Computed values

r2SCAN meta-GGA run on (001)-oriented Li2Ti3Pt2AuIn3 surface [I-4m2] finished: surface energy per unit area = 1.7 J m-2